DFT results

Task: estimate the ωB97M-V//r2SCAN+rVV10 result for the ligand transfer F* + Hacac → acac* + HF, which hands acac to a top Si atom (originally bonded to 3 O and 1 F) on α-cristobalite SiO2(101) at a surface fluorine density of 4.9 nm⁻² (1.63 nm² cell) (remark: r2SCAN+rVV10 missed its lab check on barriers).
Answer: activation barrier relative to the adsorbed state 1.23 eV, energy of the transition state relative to the isolated reactants 0.67 eV and barrier for the reverse step, starting from the adsorbed products 0.43 eV

Q: What does r2SCAN+rVV10 give for the etch step H2O2(g) → H2O (near the surface, with no covalent bond to it) + O (on the site's own Ge and its neighbour Si), with the surface's Ge-Si (the named bond) parted (the first reaction of H2O2 near the Ge-Si dimer bond of (*Si)2(*SiH)GeH; Ge in place of the reacting Si atom) on Si(100)-(2×1), with one H on each dimer atom (1.18 nm² cell) (remark: this method missed its lab check on barriers; another bond may react more easily)?
A: The activation barrier relative to the adsorbed state is 0.73 eV, the energy of the transition state relative to the isolated reactants is 0.49 eV, the reverse barrier is 5.18 eV and the overall barrier height, max(Ej − Ei) for state j after state i is 0.73 eV.

Task: estimate the r2SCAN+rVV10 result for the reaction Hf(NEtMe)4 → Hf(NEtMe)3* + NEtMe* (dissociative adsorption) on uncovered β-Si3N4(0001) (1.50 nm² cell) (remark: this method missed its lab check on barriers).
Answer: activation barrier relative to the adsorbed state 1.11 eV and apparent activation energy (TS relative to the separated reactants) -5.00 eV

Task: estimate the rev-vdW-DF2//r2SCAN+rVV10 result for the reaction O-H* + Hf(NMe2)4 → O-Hf(NMe2)3* + HNMe2 (Hf(NMe2)4 = tetrakis(dimethylamido)hafnium) on a-InGaZnO4 slab with 6.9 surface OH per nm² (1.16 nm² cell) (remark: r2SCAN+rVV10 missed its lab check on barriers; a lower path may exist; a lower, reacted state exists; one patch of a glass that a learned potential made; the slab has a lower form).
Answer: activation energy from the adsorbed state 0.74 eV

Q: What does HSE06-D3(BJ)//r2SCAN+rVV10 give for the reaction SiH2Cl2(g) → SiHCl2* + H* (dissociative adsorption; SiHCl2 goes to the Si atom and H to the Ga atom) at the two atoms of one dimer (bare Si and bare Ga) on clean Si(001)-2×1 (2.36 nm² cell) (remark: r2SCAN+rVV10 missed its lab check on barriers)?
A: The activation barrier relative to the adsorbed state is 0.77 eV, the apparent activation energy (TS relative to the separated reactants) is 0.09 eV, the reverse barrier is 1.75 eV and the overall kinetic barrier (largest cumulative energy climb between any state and a later one) is 0.77 eV.

Q: What does HSE06-D3(BJ)//r2SCAN+rVV10 with a ωB97M-V cluster correction give for the etch step (*Ge)(*GeH)(*Si)SiH + Cl2(g) → (*Ge)(*Si)SiHCl + *GeHCl (Cl2 breaking the Si-Ge dimer bond) on (100)-(2×1) Si0.5Ge0.5 with one H on each dimer atom (at a site where one Si atom starts bonded to H at 1.49, Si at 2.36, Ge at 2.40, Ge at 2.45 Å, 1.22 nm² cell) (remark: r2SCAN+rVV10 missed its lab check on barriers; a lower path may exist; one random arrangement of the alloy)?
A: The activation barrier relative to the adsorbed state is 0.76 eV, the energy of the transition state relative to the isolated reactants is 0.61 eV, the reverse barrier is 3.97 eV and the overall barrier height, max(Ej − Ei) for state j after state i is 0.76 eV.

Q: What does ωB97M-V//r2SCAN+rVV10 give for the reaction O-H* + MoO2Br2 → O-MoO2Br* + HBr on amorphous WO3 with 4.1 OH/nm² (model of the native oxide on W) (1.46 nm² cell) (remark: r2SCAN+rVV10 missed its lab check on barriers; one patch of a glass that a learned potential made)?
A: The activation energy from the adsorbed state is 0.83 eV and the apparent barrier (transition state vs. separated reactants) is 0.06 eV.

Task: estimate the optB88-vdW//r2SCAN+rVV10 result for the reaction Mo(MeCp)(CO)2(NO) → O* + C8H7MoNO2* (Mo(MeCp)(CO)2(NO) = dicarbonyl(methylcyclopentadienyl)(nitrosyl)molybdenum) at a full inhibitor layer of acetylacetone (enol) (bound by Hacac → C5H7O2* + ½ H2; 3.4 per nm²) on clean TiN(100) surface (1.78 nm² cell) (remark: not checked against measurements; its electronic state is in doubt).
Answer: activation energy from the adsorbed state 1.86 eV

Q: What does RPBE//r2SCAN+rVV10 give for the reaction CoCp2 → Co(C5H5)* + C5H5* (CoCp2 = bis(cyclopentadienyl)cobalt) on bare Ru(0001) slab (1.01 nm² cell) (remark: r2SCAN+rVV10 missed its lab check on barriers; a higher saddle may lie on the way; an unconfirmed saddle)?
A: The activation energy from the adsorbed state is 0.40 eV and the apparent barrier (transition state vs. separated reactants) is 0.43 eV.

Q: What does RPBE//r2SCAN+rVV10 give for the reaction SiH2* → Si* + H2(g) (elimination from an adsorbed fragment; the group's H leaves with one of its own H atoms) bridging neighbouring atoms of two dimers in one row (Ge and Ge) on otherwise H-covered Ge(001)-2×1 (2.56 nm² cell) (remark: not checked against measurements)?
A: The reaction barrier is 1.86 eV and the ΔE‡_rev (adsorbed products) is 0.86 eV.

Task: estimate the r2SCAN+rVV10 result for the reaction Si-O + H2O → Si-OH + H-O of one molecule with one Si-O bond in MgSiO3 in non-crystalline form (at one 1.62 Å bond picked as typical, with the attacked Si bonded to 4 O, and the leaving O to 2 Si at an angle of 122° to the bond) (remark: barely checked against measurements; a learned potential made the glass; other bonds change too; probably about 0.2 eV too low, to judge by coupled cluster on molecules; the search is unsure in glasses with a metal; the highest of 2 saddles; includes the molecule's move from another atom, where it may react more easily; the attacked bond doesn't fully break).
Answer: barrier height from the molecule's lowest-energy configuration adjacent to the bond 1.69 eV

Task: estimate the r2SCAN+rVV10 result for the reaction O-H* + Zr(NMe2)4 → O-Zr(NMe2)3* + HNMe2 (first ligand exchange) on wurtzite ZnO(0001) with a bridging hydroxyl coverage of 5.6 OH/nm² (1.08 nm² cell) (remark: this method missed its lab check on barriers; other bonds change too; the polar slab has an unscreened field).
Answer: Ea from the start of the path 0.16 eV, apparent activation energy (TS relative to the separated reactants) -2.72 eV, ΔE‡_rev (adsorbed products) 0.74 eV and effective energy barrier including the desorption step (largest climb from any state to any later state) 0.36 eV

Task: estimate the rev-vdW-DF2//r2SCAN+rVV10 result for the reaction P (second layer) + Ge (top layer) → P (top layer) + Ge (second layer) (direct exchange between the top two layers; the two bonded atoms swap places directly, with no adatom or vacancy to help) on clean germanium (001) surface with a 2×1 reconstruction (2.56 nm² cell) (remark: not checked against measurements; its electronic state is in doubt).
Answer: activation energy from an intermediate 1.32 eV, reverse barrier 1.36 eV and overall kinetic barrier (largest cumulative energy climb between any state and a later one) 1.32 eV

Q: What does PBE0-D3(BJ) on r2SCAN+rVV10 geometries give for the reaction Ti-O + H2O → Ti-OH + H-O of one molecule with one Ti-O bond in TiSi2O6 in non-crystalline form (at one 1.75 Å bond picked for a low transition state, with the attacked Ti bonded to 4 O, and the leaving O to 2 Ti at an angle of 99° to the bond) (remark: barely checked against measurements; a learned potential made the glass; other bonds change too; probably about 0.2 eV too low, to judge by coupled cluster on molecules; the search is unsure in glasses with a metal; the attacked bond doesn't fully break)?
A: The barrier height from the molecule's lowest-energy configuration adjacent to the bond is 1.02 eV.

Q: What does optB88-vdW//r2SCAN+rVV10 give for the reaction C4H12NSi* + H2O → C4H13NOSi + H* at a full inhibitor layer of bis(dimethylamino)dimethylsilane (bound by SiMe2(NMe2)2 + H* → SiC4H12N* + C2H7N; 2.3 per nm²) on hydroxylated monoclinic ZrO2(-111), with 4.5 bridging OH per nm² (1.33 nm² cell) (remark: r2SCAN+rVV10 missed its lab check on layers' densities and losses; a higher saddle may lie on the way)?
A: The activation energy from the adsorbed state is 1.40 eV and the apparent barrier (transition state vs. separated reactants) is 0.44 eV.

Task: estimate the optB88-vdW//r2SCAN+rVV10 result for the reaction SiH3Me → SiH2Me* + H* (SiH3Me = methylsilane) on a-HfO2 slab with 6.7 surface OH per nm² (1.19 nm² cell) (remark: r2SCAN+rVV10 missed its lab check on barriers; one patch of a glass that a learned potential made).
Answer: activation energy from the adsorbed state 0.98 eV and apparent barrier (transition state vs. separated reactants) 0.34 eV